According to ωB97M-V without VV10//ωB97X-D3(BJ), gaseous HfCl3(hmds) (name: (bis(trimethylsilyl)amido)trichlorohafnium) (remark: not checked against measurements) has a mean static electronic polarizability ⟨α⟩ of 30.5 Å³.
According to ωB97M-V without VV10//ωB97X-D3(BJ), gaseous TiCl4(py) (name: tetrachloro(pyridine)titanium) (remark: not checked against measurements) has a mean static electronic polarizability ⟨α⟩ of 23.9 Å³.
At the ωB97M-V without VV10//ωB97X-D3(BJ) level, gaseous Sb(NCO)3 (name: tris(isocyanato)antimony) (remark: not checked against measurements) shows a mean static electronic polarizability ⟨α⟩ of 14.6 Å³.
At the ωB97M-V without VV10//ωB97X-D3(BJ) level, gaseous TeH(OtBu) (name: (tert-butoxo)hydridotellurium) (remark: not checked against measurements) shows a mean static electronic polarizability ⟨α⟩ of 14.2 Å³.
According to ωB97M-V without VV10//ωB97X-D3(BJ), gaseous SeH(NiPr2) (name: (diisopropylamido)hydridoselenium) (remark: not checked against measurements) has a mean static electronic polarizability ⟨α⟩ of 16.5 Å³.
At the ωB97M-V without VV10//ωB97X-D3(BJ) level, gaseous W(CO)5(SMe2) (name: pentacarbonyl(dimethyl sulfide)tungsten) (remark: not checked against measurements) shows a mean static electronic polarizability ⟨α⟩ of 26.2 Å³.
According to ωB97M-V without VV10//ωB97X-D3(BJ), gaseous Y(NCO)3 (name: tris(isocyanato)yttrium) (remark: not checked against measurements) has a mean static electronic polarizability ⟨α⟩ of 15.4 Å³.